Calculated properties

Q: What does r²SCAN give for Be2SnGeP4 in I-4?
A: The elastic modulus C33 is 147.6 GPa, the elastic modulus C44 is 74.29 GPa, the Poisson's ratio (Voigt–Reuss–Hill average) is 0.209, the speed of sound (longitudinal, polycrystalline) is 6.724 km s⁻¹, the polycrystalline transverse sound velocity is 4.077 km s⁻¹ and the elastic Debye temperature θD is 505.2 K.

Q: What does LAK give for YZr3N4 in Pm-3m?
A: The density of states within about 0.4 eV of the Fermi energy is 0.285 states/eV per atom.

Task: estimate the r2SCAN+SOC result for the (11-20) surface of LaAuZnAs2 in P3m1 (6.5 Å film) (remark: doubtful: it includes the strain energy of another functional's geometry).
Answer: surface formation energy 0.73 J/m²

Q: What does HSE give for a neutral Sn vacancy (site 1 of 2) in PbCdSn2Se4 in Pm (32-atom cell)?
A: The calculated E_gap (HOMO-LUMO) is 0.086 eV.

Q: What does r2SCAN+rVV10 give for a neutral vacancy on the nickel sublattice (next to 2 Ge and 10 Ni) in Ni8Ge in I4/mmm (supercell size: 27 atoms)?
A: The density of states within about 0.4 eV of the Fermi energy is 1.046 states/eV per atom and the maximum spin magnetic moment on a single atom is 0.626 Bohr magnetons.

Task: estimate the r2SCANh result for a neutral Cs vacancy (site 1 of 2) in CsC in P31m (36-atom cell).
Answer: calculated widest band gap in the vicinity of the Fermi level 3.604 eV, total spin moment ms of the cell 1 Bohr magnetons and maximum spin magnetic moment on a single atom 0.056 Bohr magnetons

Task: estimate the HISS result for the (010) surface of Ni3Sb2As2 in P21/c (9.5 Å film).
Answer: workfunction 4.95 eV

Q: What does GGA-PBEsol give for MgZr6Sn in P-6m2?
A: The elastic modulus C33 is 183.1 GPa, the elastic modulus C44 is 40.85 GPa, the Poisson's ratio (Voigt–Reuss–Hill average) is 0.303, the speed of sound (longitudinal, polycrystalline) is 4.885 km s⁻¹, the polycrystalline transverse sound velocity is 2.599 km s⁻¹ and the elastic Debye temperature θD is 310.5 K.

Task: estimate the r²SCAN result for the (110) surface of Na2HgSe2 in I4/mmm (9.0 Å film).
Answer: calculated VBM–CBM gap 1.81 eV

Task: estimate the r2SCAN+SOC result for the (10-10) surface plane of Bi2AsTe in R-3m (6.5-Å-thick slab) (remark: doubtful: it includes the strain energy of another functional's geometry).
Answer: surface formation energy 0.34 J/m²

Task: estimate the LDA result for the (100) surface plane of FeNi4Al in C2/m (7.6-Å-thick slab) (remark: doubtful: it includes the strain energy of another functional's geometry).
Answer: surface formation energy 2.94 J/m²

Q: What does SCAN+rVV10 give for a neutral Ge vacancy in Fe6GeSi in P4/mmm (32-atom cell)?
A: The density of states within about 0.4 eV of the Fermi energy is 0.509 states/eV per atom, the spin polarization near the Fermi level is -22.54 %, the total spin moment ms of the cell is 57.16 Bohr magnetons and the maximum spin magnetic moment on a single atom is 2.517 Bohr magnetons.

Task: estimate the r²SCAN result for a substitutional tin impurity at the germanium site (4-fold site) in La2AgZn4Ge3 in C222 (site fraction 1/9).
Answer: substitution energy -0.06 eV

Q: What does GGA-PBEsol give for Sr2ZnO2I2 in I4/mmm (remark: doubtful: it includes the strain energy of another functional's geometry)?
A: The enthalpy of formation is -2.05 eV/atom.

Q: What does rev-vdW-DF2 give for a substitutional tellurium impurity at the selenium site (site 2 of 2) in InSbSe in Cm (site fraction 1/12)?
A: The substitution energy is 0.44 eV.

Task: estimate the HISS result for TaNiRh in C2 (remark: doubtful).
Answer: volume per atom 13.8 Å3/atom

Q: What does EAM (force field) give for Fe3Co2Pt4Ni in Pmm2?
A: The lowest q = 0 optical phonon frequency ν_opt (minus sign if imaginary) is 29.75 cm-1.

Q: What does r2SCAN+D3(BJ)-ATM give for a substitutional lanthanum impurity at the niobium site in indium niobate in P2/c (site fraction 1/4)?
A: The total spin moment ms of the cell is 2 Bohr magnetons and the maximum spin magnetic moment on a single atom is 0.394 Bohr magnetons.

Task: estimate the rev-vdW-DF2 result for the (100) surface plane of Sc5AsSe4 in Immm (7.6-Å-thick slab) (remark: doubtful: it includes the strain energy of another functional's geometry).
Answer: surface formation energy 1.12 J/m²

In the lab, ZnGeP2 (I-42d) shows a band gap of 2.2 eV.
Q: What does DD-r2SCANH give for chalcopyrite zinc germanium phosphide?
A: The calculated widest band gap in the vicinity of the Fermi level is 1.923 eV and the calculated E_gap (HOMO-LUMO) is 1.923 eV.

Q: What does SevenNet-l3i5 (machine-learned potential) give for the (110) surface of Fe3Co3Pt2Ni2 in P4mm (3.9 Å film)?
A: The surface formation energy is 1.73 J/m².

Q: What does r²SCAN give for a neutral vacancy on the arsenic sublattice in Hf6PdAs2 in P31m (supercell size: 27 atoms)?
A: The density of states within about 0.4 eV of the Fermi energy is 0.716 states/eV per atom.

Task: estimate the vdW-DF-C09 result for a free-standing 2D crystal of VMn3Te8 in R-3m (N = 2 layers).
Answer: calculated VBM–CBM gap 0.00 eV

Task: estimate the vdW-DF3-opt1 result for the (0001) surface plane of Ta2WCo9 in P-3m1 (18.6-Å-thick slab) (remark: doubtful: it includes the strain energy of another functional's geometry).
Answer: surface formation energy 3.10 J/m²

Task: estimate the optPBE-vdW result for the (101) surface of Sc2NbSi2 in P4/mbm (13.0 Å film).
Answer: density of states within about 0.2 eV of the Fermi energy 0.872 states/eV per atom

Q: What does HSE give for a neutral native ruthenium interstitial in La2RuSi in R3m (pure-element reservoirs, 28-atom supercell) (remark: doubtful: it includes the strain energy of another functional's geometry)?
A: The E_form is 0.05 eV.

Task: estimate the r²SCAN result for P substituting for N (next to 3 Hf and 3 Sc) in Sc4Hf3TaN8 in R-3m (1 in 16) (remark: doubtful).
Answer: substitution energy 3.88 eV

Q: What does GGA-PBEsol give for the (100) surface of EuZnSbF in P4/nmm (8.5 Å film)?
A: The mean nearest-neighbour distance is 2.504 Å, the extent of the slab's atomic coordinates along the surface normal is 6.871 Å and the minimum nearest-neighbour distance is 2.315 Å.

Q: What does GGA-PBEsol give for a substitutional cobalt impurity at the iron site in MnFe2ZnN in P4/mmm (site fraction 1/12)?
A: The unit-cell edge length a is 3.712 Å, the lattice parameter c is 3.698 Å, the average bond length at the dopant site (2 nearest neighbors) is 1.859 Å and the ΔV_atom/V_atom is 0.052 %.

Q: What does HSE give for a neutral vacancy on the nitrogen sublattice (site 2 of 4) in Zr8CN7 in P4/mmm (supercell size: 32 atoms)?
A: The density of states within about 0.4 eV of the Fermi energy is 0.286 states/eV per atom.

Task: estimate the HSE result for Cd6SSe2Te3 in Cm.
Answer: enthalpy of formation -0.66 eV/atom

Task: estimate the GGA-PBEsol result for Ga3AlP2NAs in Pm.
Answer: volume per atom 18.3 Å3/atom